Computed values

According to PBE0-D3(BJ), the gas-phase reaction SiF4(PH3) → SiF4 + PH3 (remark: a ligand is only loosely held) has a r(Si-P), leaving ligand, reactant geometry of 3.681 Å, a summed Wiberg-Mayer bond order to the departing ligand of 0.04, a net Bader charge on the leaving group in the reactant of 0.03 e and a vertical electronic dissociation energy (unrelaxed fragments) of 10 kJ/mol.